formula	space group	system	method	density of states within about 0.4 eV of the Fermi level [states/eV per atom]
AlB2-type HfB2	P6/mmm	Al substituting for Hf, 12.5% Al	hybrid DFT (HSE06)	0.073